DFT results

When HfGeSi in Cmcm is calculated with r²SCAN, the bulk modulus is 127 GPa.